DFT results

NaGeN in P6₃mc | r2SCAN | average volume per atom 14.3 Å³ per atom